## AlIn₂Au₄Sr [R3̄m]
r2SCAN meta-GGA results
absorptive part of the interband relative permittivity at 0.5 eV: 52
absorptive part of the interband relative permittivity at 0.75 eV: 60
absorptive part of the interband relative permittivity at 1 eV: 46
absorptive part of the interband relative permittivity at 1.25 eV: 26
absorptive part of the interband relative permittivity at 1.5 eV: 26
absorptive part of the interband relative permittivity at 2 eV: 22

## PtIrCa₆Sr₂ [Fm3̄m]
r2SCAN meta-GGA results
absorptive part of the interband relative permittivity at 3 eV: 4.5
absorptive part of the interband relative permittivity at 5 eV: 2.6

## Sc4FeGa12 [Im-3m]
r2SCAN meta-GGA results
absorptive part of the interband relative permittivity at 0.5 eV: 99
absorptive part of the interband relative permittivity at 0.75 eV: 55
absorptive part of the interband relative permittivity at 1 eV: 55
absorptive part of the interband relative permittivity at 1.25 eV: 44
absorptive part of the interband relative permittivity at 1.5 eV: 31
absorptive part of the interband relative permittivity at 2 eV: 23

## Ga₄AuPtSc₂ [Amm2]
r2SCAN meta-GGA results
absorptive part of the interband relative permittivity at 0.5 eV: 30
absorptive part of the interband relative permittivity at 0.75 eV: 29
absorptive part of the interband relative permittivity at 1 eV: 28
absorptive part of the interband relative permittivity at 1.25 eV: 30
absorptive part of the interband relative permittivity at 1.5 eV: 28
absorptive part of the interband relative permittivity at 2 eV: 25

## SrNiSi [Pnma]
r2SCAN meta-GGA results
absorptive part of the interband relative permittivity at 0.5 eV: 43
absorptive part of the interband relative permittivity at 0.75 eV: 54
absorptive part of the interband relative permittivity at 1 eV: 30
absorptive part of the interband relative permittivity at 1.25 eV: 20
absorptive part of the interband relative permittivity at 1.5 eV: 13
absorptive part of the interband relative permittivity at 2 eV: 11

## Ag₄Rb₃Br₉ [R3̄m]
r2SCAN+rVV10 results
absorptive part of the interband relative permittivity at 0.5 eV: 25
absorptive part of the interband relative permittivity at 0.75 eV: 7.7
absorptive part of the interband relative permittivity at 1 eV: 6.2
absorptive part of the interband relative permittivity at 1.25 eV: 1.4
absorptive part of the interband relative permittivity at 1.5 eV: 1.0
absorptive part of the interband relative permittivity at 2 eV: 0.53

## RuIrO4 [Cmmm]
r2SCAN meta-GGA results
absorptive part of the interband relative permittivity at 0.5 eV: 55
absorptive part of the interband relative permittivity at 0.75 eV: 32
absorptive part of the interband relative permittivity at 1 eV: 20
absorptive part of the interband relative permittivity at 1.25 eV: 14
absorptive part of the interband relative permittivity at 1.5 eV: 9.8
absorptive part of the interband relative permittivity at 2 eV: 5.6

## ZrGe₂ [Fddd]
r2SCAN meta-GGA results
absorptive part of the interband relative permittivity at 3 eV: 20
absorptive part of the interband relative permittivity at 5 eV: 12